Simulation summary

According to unimolecular rate theory on r²SCAN-D4//PBE0-D3(BJ), gaseous CH3CH2CCH (partial pressure 10 Pa in 100 Pa of N2) (remark: the same calculation in ωB97M-V missed its lab check on main-group rates; faster routes may be missing) has a lg(k_upper / s⁻¹) at 100 °C, one-step unimolecular decomposition, sum over channels of -21.2, a lg(k_upper / s⁻¹) at 200 °C, one-step unimolecular decomposition, sum over channels of -12.9, a lg(k_upper / s⁻¹) at 300 °C, one-step unimolecular decomposition, sum over channels of -7.7, a lg(k_upper / s⁻¹) at 400 °C, one-step unimolecular decomposition, sum over channels of -4.2 and a conservative (lower-bound) decomposition temperature, total one-step unimolecular rate of 0.01 s⁻¹ of 485 °C.
According to r²SCAN+rVV10, a C atom (bonded to H and 2 C; C-C 1.35 to 1.46 Å; the higher in binding energy of 2 such) of gaseous 1-ethylcyclopentadiene (EtCpH) (molecule in vacuo) has an internuclear distance of the carbon-hydrogen bond of 1.08 Å.
According to transition-state theory on ωB97M-V//r²SCAN+rVV10, the reaction [C2H3O2]* + MoO2(acac)2 → acac* + [C2H3O2]MoO2(acac) (MoO2(acac)2 = bis(acetylacetonato)dioxomolybdenum) at a full inhibitor layer of acetic acid (bound by AcOH + NH2* → C2H3O2* + NH3; 4.3 per nm²) on amorphous Si3N4 with 4.3 NH2 and 4.3 NH per nm² (1.16 nm² cell, gas at 10 Pa) (remark: not checked against measurements; a higher saddle may lie on the way; from a constrained structure, not a true saddle; its edge-sharing tetrahedra may be unusually reactive; one patch of a glass that a learned potential made; the slab has a lower form; with estimated vibrations) has a common logarithm of the net per-site reaction rate in s⁻¹ at 150 °C, competition from other reactions ignored of -27.3, a common logarithm of the net per-site reaction rate in s⁻¹ at 250 °C, competition from other reactions ignored of -22.9 and a common logarithm of the net per-site reaction rate in s⁻¹ at 350 °C, competition from other reactions ignored of -19.9.
At the r²SCAN+rVV10 level, OH-terminated β-Ga2O3(010) (5.8 terminal and 5.8 bridging groups per nm²) after exchange of 8.7 OH groups per nm² for fluorine (simulation cell with a 1.37 nm² cross-section parallel to the surface) (remark: a rebuilt layer, which a real surface needn't reach; from a provisional projection) shows an avg. ICOHP (Ga–O back bonds, intact), before modification, surface Ga binding 2 added F of -4.82 eV and an avg. ICOHP (Ga–O back bonds, intact), after modification, surface Ga bound to 2 added F of -4.77 eV.
At the PBEsol on r²SCAN geometries level, one impact of a neutral 25 eV Ar atom on (100) surface of silicon, initially bare with p(2×2) buckled dimers, after addition of 10.2 chlorine atoms per square nanometer (incident along the normal, aimed at a point 0.1 Å from the middle of the widest gap between the top atoms, on a line that passes 0.29 Å from Cl 1.1 Å below the top and 0.60 Å from Si 3.0 Å below the top, slab at 0 K) (remark: not checked against measurements; one trajectory, not a mean) shows an energy of the relaxed post-impact slab and all outgoing species at rest, relative to the initial slab plus the isolated projectile of 3.58 eV.
According to r²SCAN+rVV10 on rev-vdW-DF2 geometries, an ordered monolayer of the carboxylic acid C5H10O2 (R-COOH → RCOO* + H*, R = butyl, H* on a surface anion) on bare monoclinic HfO2(-111) substrate (grafting density 2.29 molecules/nm², 1 per simulation cell) (remark: not checked against measurements) has a monolayer formation energy per molecule from the uncoated substrate and the vapor (negative values favorable) of -3.22 eV.
According to ωB97X-D3(BJ), the transition state of the gas-phase reaction Ru(tmm)(CO)2 + C6H5OH → RuH(OC6H5)(tmm)(CO)2 (triplet path; second reactant: a molecular model of a phenolic hydroxyl; surface modeled: an oxidised carbon mask, or a resist; tmm: trimethylenemethane) has an interatomic distance R(H-O) of the cleaving bond of 1.45 Å, a breaking-bond H-O MBO of 0.34, a length of the developing ruthenium–hydrogen bond of 1.70 Å, a Mayer bond order between the bond-forming Ru and H atoms of 0.54, a length of the developing ruthenium–oxygen bond of 2.13 Å and a Mayer bond order between the bond-forming Ru and O atoms of 0.36.
According to r2SCAN, interstitial H in α-quartz SiO2 in P3221 (net spin 0 μB at charge +1 and 1 μB at charge 0) (remark: one charge is never the lowest (negative U); this method missed its lab check) has a transition level ε(0/1+) measured from the VBM of 4.54 eV and a transition level ε(0/1+) measured down from the CBM of 2.07 eV.
According to DD-r²SCAN, an oxygen self-interstitial in corundum (Al2O3) (M_tot = 1 μ_B at q = -1, M_tot = 0 μ_B at q = -2) (remark: one charge is never the lowest (negative U); such values missed their lab check) has a classical (Franck-Condon) emission energy for radiative electron capture at charge -1 of 2.07 eV, an E_opt (vertical), electron photoionization to the conduction band from charge -2 of 8.35 eV, an Eem^vert (h⁺ capture, initial q = -2) of 1.80 eV and a vertical optical transition energy for hole ionization at q = -1 of 8.08 eV.
According to transition-state theory on r²SCAN+rVV10, the reaction MoO2Cl2 → MoOCl2* + O* at a full inhibitor layer of 1-hexyne (bound by BuCCH → C6H9* + ½ H2; 5.9 per nm²) on pristine Mo(110) (1.54 nm² slab cell, gas phase at 10 Pa) (remark: not checked against measurements; from a constrained structure, not a true saddle; the inhibitors move aside, over an unknown barrier; the top may be a constrained point on the way into the layer; with estimated vibrations) has an Arrhenius activation energy for reaction from the adsorbed state (400 °C) of 2.47 eV, a log10 of the frequency factor for reaction of the adsorbed molecule in s⁻¹ at 400 °C of 12.2, a common logarithm of the forward reaction rate coefficient (per second, from the adsorbed state) at 400 °C of -6.3, a log10 of the reverse rate constant in s⁻¹ at 400 °C of -12.3 and a log10 of the fraction of impinging molecules that react at 400 °C of -20.4.
According to HSE06-D3(BJ) on r²SCAN+rVV10 geometries, a bilayer of α-In2Se3 (fourfold side down) midway between AbBcA BcCaB and AbBcA CaAbC stacking (stacking written from the bottom layer up, anion sites capitalized) (remark: not checked against measurements; a layer's own planes slip at some shifts, so it may keep its form only by symmetry) has a potential step (top vacuum minus bottom vacuum) of -2771.4 mV.
According to RPBE on rescaled r²SCAN geometries, the V_Si–Cl complex in orthorhombic TiSi2 in Fddd, no. 70 (Cl coordinated by 5 Ti and 9 Si, vacancy formation energy included, Cl from HCl releasing H2, removed Si referenced to elemental Si) (remark: not checked against measurements) has a solution energy E_sol excluding zero-point energy of 2.44 eV and a solution energy including r2SCAN zero-point energy of 2.43 eV.